DFT results

[transition-state theory on r2SCAN+rVV10] a-Si3N4 slab terminated by NH2 (4.3 nm⁻²) and NH (4.3 nm⁻²), MoCl5 adsorbed on a full inhibitor layer of HCOOH (bound by HCOOH + NH2* → CHO2* + NH3; 4.3 per nm²), 1.16 nm² cell (remark: not checked against measurements; one patch of a glass that a learned potential made; the slab has a lower form; with estimated vibrations): Arrhenius E_a for molecular desorption at 400 °C = 1.09 eV, log10(A_des / s⁻¹) for molecular desorption at 400 °C = 17.7, log10(k_des/s⁻¹) for molecular desorption at 250 °C = 7.1, log10(k_des/s⁻¹) for molecular desorption at 400 °C = 9.5, log10(k_des/s⁻¹) for molecular desorption at 550 °C = 10.9
[transition-state theory on rev-vdW-DF2//r2SCAN+rVV10] methylated amorphous SiO2 (a model of SiOCH), with 2.8 Si-CH3 and 1.4 OH per nm², bis(ethylcyclopentadienyl)ruthenium adsorbed on a full inhibitor layer of bis(dimethylamino)dimethylsilane (bound by SiMe2(NMe2)2 + H* → SiC4H12N* + C2H7N; 0.7 per nm²), 1.45 nm² cell (remark: not checked against measurements; one patch of a glass that a learned potential made; the slab may have a lower form; with estimated vibrations): Arrhenius E_a for molecular desorption at 250 °C = 0.59 eV, log10(k_des/s⁻¹) for molecular desorption at 150 °C = 11.2, log10(k_des/s⁻¹) for molecular desorption at 250 °C = 12.6
[transition-state theory on optB88-vdW//r2SCAN+rVV10] bare Ru(0001) surface, bis(cyclopentadienyl)ruthenium adsorbed, 1.01 nm² cell (remark: not checked against measurements; crowded by its periodic images; the adsorbed molecule has a nearly broken bond): Arrhenius E_a for molecular desorption at 250 °C = 2.22 eV, log10(k_des/s⁻¹) for molecular desorption at 150 °C = -9.8, log10(k_des/s⁻¹) for molecular desorption at 250 °C = -4.7, log10(k_des/s⁻¹) for molecular desorption at 350 °C = -1.3, log10(k_des/s⁻¹) for molecular desorption at 450 °C = 1.2
[transition-state theory on optB88-vdW//r2SCAN+rVV10] bare W(110) surface, tetrakis(tert-butoxo)hafnium adsorbed on a full inhibitor layer of (dimethylamino)trimethylsilane (bound by SiMe3(NMe2) → SiC5H14N* + ½ H2; 2.0 per nm²), less one molecule per cell,, 1.48 nm² cell (remark: not checked against measurements; with estimated vibrations): Arrhenius E_a for molecular desorption at 250 °C = 1.52 eV, log10(k_des/s⁻¹) for molecular desorption at 150 °C = 2.7, log10(k_des/s⁻¹) for molecular desorption at 250 °C = 6.2, log10(k_des/s⁻¹) for molecular desorption at 350 °C = 8.5
[transition-state theory on optB88-vdW//r2SCAN+rVV10] non-crystalline Al2O3 with 7.2 surface OH groups per square nanometer, Mo(CO)6 adsorbed on a full inhibitor layer of isopropanol (bound by iPrOH + OH* → C3H7O* + H2O; 3.6 per nm²), less one molecule per cell,, 1.11 nm² cell (remark: not checked against measurements; one patch of a glass that a learned potential made; the slab has a lower form; with estimated vibrations): Arrhenius E_a for molecular desorption at 250 °C = 0.72 eV, log10(k_des/s⁻¹) for molecular desorption at 150 °C = 7.8, log10(k_des/s⁻¹) for molecular desorption at 250 °C = 9.4, log10(k_des/s⁻¹) for molecular desorption at 350 °C = 10.6